Computed values

| Formula | Space group | System | Method | E$_{vac}$ − E$_{VBM}$ [eV] |
|---|---|---|---|---|
| monoclinic ordered Sb$_{2}$Se$_{0.5}$Te$_{2.5}$ | C2/m | (010)-oriented surface, 4.2 Å film | DFT-HSE06 | 5.3 |